First-principles data

- Rh₅Sr₂B₄ (Fmmm): r²SCAN real part of the dielectric function at 633 nm -0.09, ε_2 at 633 nm 18